TaS4 (C2/c)
functional: r²SCAN+rVV10
remark: without LO-TO splitting
top optical phonon: 525 cm⁻¹

H3O6P2Rb (P-1, No. 2)
functional: r2SCAN
remark: without LO-TO splitting
top optical phonon: 2890 cm⁻¹

AuF6Ta (R-3, No. 148)
functional: r2SCAN
remark: has imaginary modes; without LO-TO splitting
top optical phonon: 681 cm⁻¹

Ga2S2Se2Zn (C2, No. 5)
functional: r2SCAN
remark: without LO-TO splitting
top optical phonon: 343 cm⁻¹

Cr2In2S6Ti (C2/m, No. 12)
functional: r2SCAN
remark: has imaginary modes; without LO-TO splitting
top optical phonon: 350 cm⁻¹

AlO6SbZr (P42nm, No. 102)
functional: r2SCAN
remark: without LO-TO splitting
top optical phonon: 815 cm⁻¹

AsRhV (Pnma, No. 62)
functional: r2SCAN
remark: without LO-TO splitting
top optical phonon: 300 cm⁻¹

GaInSe3 (Cmc21, No. 36)
functional: r²SCAN+rVV10
remark: without LO-TO splitting
top optical phonon: 277 cm⁻¹

H4NaO8PS (P21, No. 4)
functional: r²SCAN+rVV10
remark: without LO-TO splitting
top optical phonon: 3150 cm⁻¹

Al2SnTe (I-42d)
functional: r²SCAN+rVV10
remark: without LO-TO splitting
top optical phonon: 344 cm⁻¹

Ba2GeF8 (C2/m)
functional: r2SCAN
remark: has imaginary modes; without LO-TO splitting
top optical phonon: 645 cm⁻¹

chalcopyrite BeN2Sn
functional: r2SCAN
remark: without LO-TO splitting
top optical phonon: 678 cm⁻¹